compound; space group; system; theory; remark; density of states within about 0.4 eV of the Fermi level [states/eV per atom]
KLiHgF6; P312; neutral K interstitial, 27-atom cell; HSE06; doubtful: the average over energy may be far from the value at the Fermi level itself, and can even change the other way; 0.449
HfPd8Al2; Immm; -; vdW-DF-cx; -; 0.348